Compound, Symmetry, System, Theory, Result
InGeBi, "Cm, #8", -, PBEsol, volume 25.7 Å³ per atom
AlGa4BAs6, "P3m1, #156", "+2% biaxial strain parallel to (11-20), zero out-of-plane strain", HSE06, "calculated smallest direct gap 0.576 eV; energy relative to the unstrained cell 9.924 meV/atom; mean in-plane stress, positive in tension 3.610 GPa"
Hg3CdGe2Si2P8, "C2, #5", cell parameters taken from CdHg3Sn2Si2P8, HSEsol, calculated band gap 0.00 eV
CdCsH3, "Pm-3m, #221", -, PBEsol, density of states within about 0.2 eV of the Fermi level 0.087 states/eV per atom